hexagonal close-packed lanthanum metal was studied in r²SCAN+rVV10, where its mean carrier speed at the Fermi energy equals 3.643 10⁵ m/s.
LiPt (space group P-6m2) was studied in r2SCAN, where its mean carrier speed at the Fermi energy equals 9.170 10⁵ m/s, its Drude plasma energy ħω_p averaged over directions equals 7.022 eV, its Drude plasma frequency for light polarized in the basal plane equals 8.250 eV, its c-axis Drude plasma frequency equals 3.436 eV, its ⟨ρλ⟩ (orientational average) equals 9.737 10⁻¹⁶ Ω m² and its basal-plane resistivity scaling figure of merit (ρ0λ) equals 7.195 10⁻¹⁶ Ω m².
Within PBEsol, CsCl-type LiAg (space group Pm-3m, no. 221) (remark: doubtful) is found to have a mean carrier speed at the Fermi energy of 8.735 10⁵ m/s.
Within LDA, PtCuAl2 (space group P-6m2) (remark: doubtful) is found to have a mean carrier speed at the Fermi energy of 6.830 10⁵ m/s.
Within PBEsol, AuCu3-type ScGa3 (remark: doubtful) is found to have a mean carrier speed at the Fermi energy of 6.174 10⁵ m/s.
Within PBE, hcp Cd (space group P63/mmc) (+1.5% biaxial strain in the (10-10) plane) is found to have a mean carrier speed at the Fermi energy of 12.13 10⁵ m/s, a Drude plasma energy ħω_p averaged over directions of 8.130 eV, a ⟨ρλ⟩ (orientational average) of 10.65 10⁻¹⁶ Ω m² and a mean in-plane stress (negative in compression) of 1.463 GPa.
AgGa (space group P-6m2) was studied in r2SCAN, where its mean carrier speed at the Fermi energy equals 12.17 10⁵ m/s, its Drude plasma energy ħω_p averaged over directions equals 7.817 eV, its Drude plasma frequency for light polarized in the basal plane equals 7.822 eV, its c-axis Drude plasma frequency equals 7.808 eV, its ⟨ρλ⟩ (orientational average) equals 10.58 10⁻¹⁶ Ω m² and its basal-plane resistivity scaling figure of merit (ρ0λ) equals 10.57 10⁻¹⁶ Ω m².
TaNbC (space group P3m1) was studied in PBEsol (remark: doubtful), where its mean carrier speed at the Fermi energy equals 3.204 10⁵ m/s.
tetragonal Ag2CuIn (space group I-4m2, no. 119) was studied in PBE+D3 (remark: doubtful), where its mean carrier speed at the Fermi energy equals 12.66 10⁵ m/s.
tetragonal Ti2Cd (space group I4/mmm, no. 139) was studied in PBEsol (remark: doubtful), where its mean carrier speed at the Fermi energy equals 2.475 10⁵ m/s.
AuCd-type MoIr was studied in vdW-DF, where its mean carrier speed at the Fermi energy equals 5.424 10⁵ m/s.
Within LDA, ε-titanium(II) hydride (remark: doubtful) is found to have a mean carrier speed at the Fermi energy of 2.180 10⁵ m/s.
B2 PdCu (space group Pm-3m, no. 221) (+1% strain applied along the [110] axis) was studied in LDA, where its mean carrier speed at the Fermi energy equals 3.695 10⁵ m/s, its E(ε) − E(0) equals 0.590 meV per atom and its uniaxial stress (+ tensile, − compressive) equals 1.481 GPa.
α′-Ag3In (space group Pm-3m, no. 221) (under 5 GPa) was studied in LDA, where its mean carrier speed at the Fermi energy equals 12.83 10⁵ m/s.
Within PBE, B2 AuZn (remark: doubtful) is found to have a mean carrier speed at the Fermi energy of 16.03 10⁵ m/s.
Experiment gives unstrained Zn (P63/mmc) a plasma energy of 10 eV and a plasma energy of 10.01 eV. hexagonal close-packed zinc metal (+1.2% equibiaxial strain in (0001)) was studied in PBEsol+D3(BJ), where its mean carrier speed at the Fermi energy equals 13.02 10⁵ m/s, its Drude plasma energy ħω_p averaged over directions equals 9.160 eV, its Drude plasma frequency for light polarized in the basal plane equals 7.722 eV, its c-axis Drude plasma frequency equals 11.51 eV, its ⟨ρλ⟩ (orientational average) equals 9.079 10⁻¹⁶ Ω m² and its basal-plane resistivity scaling figure of merit (ρ0λ) equals 11.79 10⁻¹⁶ Ω m².
cubic Hf2CuAl (space group Fm-3m, no. 225) was studied in r2SCAN, where its mean carrier speed at the Fermi energy equals 3.089 10⁵ m/s, its Drude plasma energy ħω_p averaged over directions equals 2.629 eV and its ⟨ρλ⟩ (orientational average) equals 27.66 10⁻¹⁶ Ω m².
Within PBE, hexagonal close-packed rhenium (-1.2% equibiaxial strain in (0001)) (remark: doubtful) is found to have a mean carrier speed at the Fermi energy of 5.361 10⁵ m/s.
hcp Mg (space group P63/mmc) was studied in PBE (remark: doubtful), where its mean carrier speed at the Fermi energy equals 9.486 10⁵ m/s.
alpha-ditantalum carbide (uniaxially strained by +3% along [0001], zero transverse strain) was studied in PBE (remark: doubtful), where its mean carrier speed at the Fermi energy equals 3.842 10⁵ m/s.
Within PBE, HfN (space group P63/mmc) (on the lattice of NbN) (remark: doubtful) is found to have a mean carrier speed at the Fermi energy of 5.324 10⁵ m/s.
Within PBEsol, alpha-Zr (space group P63/mmc) (remark: doubtful) is found to have a mean carrier speed at the Fermi energy of 2.937 10⁵ m/s.
cubic HgGa2 (space group Fm-3m, no. 225) was studied in revPBE (remark: doubtful), where its mean carrier speed at the Fermi energy equals 11.65 10⁵ m/s.
orthorhombic NbIr (space group Pmma, no. 51) (at the lattice parameters of WIr) was studied in r2SCAN (remark: doubtful), where its mean carrier speed at the Fermi energy equals 4.710 10⁵ m/s.
alpha-calcium metal (under 6 GPa) was studied in r²SCAN+D3(BJ), where its mean carrier speed at the Fermi energy equals 3.262 10⁵ m/s.
RhGa3 (space group Pm-3m) was studied in WC (remark: doubtful), where its mean carrier speed at the Fermi energy equals 4.682 10⁵ m/s.
Within AM05, Hf2CO (space group R3m) (remark: doubtful) is found to have a mean carrier speed at the Fermi energy of 3.338 10⁵ m/s.
Within PBEsol, rhombohedral Ag2Cd (space group R-3m, no. 166) (remark: doubtful) is found to have a mean carrier speed at the Fermi energy of 11.70 10⁵ m/s.
Within r2SCAN, B2 cobalt monoaluminide (+1% strain applied along the [001] axis) (remark: doubtful) is found to have a mean carrier speed at the Fermi energy of 2.912 10⁵ m/s.
cubic WRe (space group Pm-3m, no. 221) was studied in PW91 (remark: doubtful), where its mean carrier speed at the Fermi energy equals 6.014 10⁵ m/s.
Within PBEsol, CrB-type YSi (space group Cmcm) (remark: doubtful) is found to have a mean carrier speed at the Fermi energy of 4.296 10⁵ m/s.
hexagonal NiSe (space group P63/mmc) was studied in RPBE (remark: doubtful), where its mean carrier speed at the Fermi energy equals 4.122 10⁵ m/s.